SrPdZn in P-6m2 by DFT-r2SCAN → visible light transmission (VLT) through a 10 nm film 35 %
C2/m Ni3Sn4(100) on I-42d CuGaS2(101) by r2SCAN+rVV10 (remark: this method failed a lab check: work of separation) → work of separation 1.01 J m-2
Mg2PtAg in P4/mmm by DFT-r2SCAN → Pt-site Vzz 7.62 ×10²¹ V/m², EFG asymmetry parameter η at the Pt site 0.00
Au2NpBr6 in C2/c by r2SCAN+rVV10 → centre of gravity of the occupied Br 4p states with respect to the top of the valence band -2.80 eV
Cmcm KCuO2(110) on C2/c Bi2Se3O10(110) by r2SCAN+rVV10 with HSE06 band edges (remark: this method missed its lab check) → conduction-band edge of KCuO2 above that of Bi2Se3O10 -0.41 eV
Nb6AlSn in Pm-3 by DFT-r2SCAN → Curie point 34 K, mean-field estimate of the ordering temperature 37 K, Weiss constant θ 37 K, magnon bandwidth 114 meV
Y2Bi in I4/mmm by DFT-r2SCAN → Curie point 245 K, mean-field estimate of the ordering temperature 499 K, Weiss constant θ 499 K, spin wave stiffness D 364 meV Å², exchange stiffness constant 2.0 pJ/m
Nb2Ni9Au in P4/mmm by DFT-r2SCAN → Au-site Vzz -1.53 ×10²¹ V/m², EFG asymmetry parameter η at the Au site 0.00
Sc2Mg2AuHgZn2 in P-4m2, Au-197 Moessbauer spectrometry by DFT-r2SCAN → quadrupole splitting (QS) at the Au site -0.10 mm/s
Ni5Ir in Cm, Ir-193 Moessbauer spectrometry by DFT-r2SCAN → quadrupole splitting (QS) at the Ir site -1.14 mm/s, Ir-site Vzz -7.42 ×10²¹ V/m², EFG asymmetry parameter η at the Ir site 0.06
CuInZrS3 in Cmcm by r2SCAN with spin–orbit coupling (remark: The undoped crystal's own electrons and holes change the coefficient by 10 μV/K or more up to 10¹⁸ per cm³ at 600 K and up to 10¹⁹ at 900 K, and the second set's often at heavier doping and lower temperature too. Those values hang on the gap, and on giving electrons and holes the same relaxation time. r2SCAN usually makes a gap too narrow. HSE06 gives these bands a gap of 1.14 eV) → intrinsic Saa(300 K) -832 μV/K, Seebeck coefficient along b at zero doping and T = 300 K 1133 μV/K
ordered Mg0.75Zn0.25O in P4/mmm, Gd_Zn, in the growth limit that most favours this defect by r2SCAN with HSE06 band edges → defect formation energy of the +1 charge state for EF at the valence band edge -0.69 eV, defect formation energy of the 0 charge state for EF at the valence band edge 3.80 eV
Ca3AuZn in C2/m, Au-197 Moessbauer spectrometry by DFT-r2SCAN → quadrupole splitting (QS) at the Au site -0.55 mm/s, Au-site Vzz -5.15 ×10²¹ V/m², EFG asymmetry parameter η at the Au site 0.10
SrLaAuSe3 in Cmcm, Au-197 Moessbauer spectrometry by r2SCAN+rVV10 → quadrupole splitting (QS) at the Au site 1.19 mm/s, Au-site Vzz 9.75 ×10²¹ V/m², EFG asymmetry parameter η at the Au site 0.97
MnPd4In in C2/m by r2SCAN with spin–orbit coupling → magneto-crystalline anisotropy energy density K_MCA 0.025 MJ/m³, magnetic anisotropy energy (MAE) 0.015 meV per magnetic atom
MnTiVSe2S2 in Cm by r2SCAN with spin–orbit coupling → orbital moment μL of Mn for spins parallel to [−0.06 0.04 1] 0.017 Bohr magnetons, orbital moment μL of Ti for spins parallel to [−0.06 0.04 1] -0.002 Bohr magnetons, orbital moment μL of V for spins parallel to [−0.06 0.04 1] -0.016 Bohr magnetons, orbital moment μL of Mn for spins parallel to [0.15 1 0.17] 0.011 Bohr magnetons, orbital moment μL of Ti for spins parallel to [0.15 1 0.17] 0.002 Bohr magnetons, orbital moment μL of V for spins parallel to [0.15 1 0.17] -0.014 Bohr magnetons
Ca5MgTe6 in C2/m, Mn_Mg, in the growth limit that most favours this defect by r2SCAN+rVV10 with HSE06 band edges → E_form (EF at midgap) 0.20 eV
SrAu2Sn in Pnma by DFT-r2SCAN → magnitude of the Au quadrupole coupling constant 341 MHz, highest Au NQR frequency 181 MHz
NaSr3MoO6 in C2/c by r2SCAN+U → Nv at 300 K 3.4e+20 per cm³, splitting between the top valence band and the next same-spin band 0.00 eV
TiVSe4 in C2/m by r2SCAN with spin–orbit coupling → orbital moment μL of Ti for spins parallel to [0.46 0 1] -0.002 Bohr magnetons, orbital moment μL of V for spins parallel to [0.46 0 1] -0.030 Bohr magnetons, orbital moment μL of Ti for spins parallel to [−0.40 0 1] 0.002 Bohr magnetons, orbital moment μL of V for spins parallel to [−0.40 0 1] -0.023 Bohr magnetons
HfTiO4 in P2/c, interstitial H by DD-RSH-CAM → (0/+) level's depth below the conduction band minimum 1.42 eV, (−/0) level's depth below the conduction band minimum 0.65 eV
Mg2ZnIrO6 in R3 by DFT-r2SCAN → absolute value of the spin moment μS at the Ir site (SOC included) 1.02 Bohr magnetons
Dy3Ir4Ge13 in Pm-3n by DFT-r2SCAN → Ir-site Vzz 5.76 ×10²¹ V/m², EFG asymmetry parameter η at the Ir site 0.00, magnitude of the Ir quadrupole coupling constant 114 MHz, highest Ir NQR frequency 56.8 MHz
IGZO in R3m, vanadium replacing zinc by r2SCAN with HSE06 band edges (remark: further charges may be stable) → (2+/3+) level relative to the valence band maximum 1.96 eV, (2+/3+) level's depth below the conduction band minimum 1.05 eV, (+/2+) level relative to the valence band maximum 2.38 eV, (+/2+) level's depth below the conduction band minimum 0.63 eV
Mg2Co2Sn in P4/mbm by r2SCAN with spin–orbit coupling → Co orbital moment for magnetization along [110] 0.081 Bohr magnetons
Ti(PO4)F in C2/c by DFT-r2SCAN → root-mean-square displacement of Ti along one axis at 298 K 0.071 Å, root-mean-square displacement of P along one axis at 298 K 0.069 Å, root-mean-square displacement of O along one axis at 298 K 0.093 Å, root-mean-square displacement of F along one axis at 298 K 0.098 Å
NaLiB2N2H10 in P-1, C_N, 2i site at (0.49, 0.22, 0.12), in equilibrium with the host's decomposition products by r2SCAN with HSE06 band edges → defect formation energy of the +1 charge state for EF at the valence band edge -0.75 eV
MoNiPt2 in I4/mmm by DFT-r2SCAN → Pt-site Vzz -0.53 ×10²¹ V/m², EFG asymmetry parameter η at the Pt site 0.00
Bi4HgS7 in Cm by r2SCAN+rVV10 → Hg-site Vzz -52.3 ×10²¹ V/m², EFG asymmetry parameter η at the Hg site 0.08, magnitude of the Hg quadrupole coupling constant 489 MHz, highest Hg NQR frequency 245 MHz
K2La(NO3)5·2H2O in Fdd2 by DFT-r2SCAN → root-mean-square displacement of K along one axis at 298 K 0.171 Å, root-mean-square displacement of La along one axis at 298 K 0.121 Å, root-mean-square displacement of N along one axis at 298 K 0.149 Å, root-mean-square displacement of H along one axis at 298 K 0.204 Å, root-mean-square displacement of O along one axis at 298 K 0.174 Å
Ba4Fe2S4I5 in I4/m by DFT-r2SCAN → Weiss constant θ -613 K
Nd3Ir in Pnma, Ir-193 Moessbauer spectrometry by DFT-r2SCAN → quadrupole splitting (QS) at the Ir site 3.40 mm/s, Ir-site Vzz 20.9 ×10²¹ V/m², EFG asymmetry parameter η at the Ir site 0.59